r²SCAN gives SnGe3S8 [P1] a static permittivity of 8.5.
SevenNet-0 (machine-learned potential) gives InZnAsO [R-3m] (remark: without LO-TO splitting) a top optical phonon of 427 cm⁻¹.
HSE06 gives TaIrPtNi [Pmmm, orthorhombic] a calculated band gap of 0.00 eV.
r²SCAN predicts that Sr2CoAuC [P4/mmm] (remark: without LO-TO splitting) has a top optical phonon of 695 cm⁻¹.